orthorhombic MnTl2BrCl3 (Immm, no. 71); hybrid DFT (HSE06); theoretical energy band gap 4.2 eV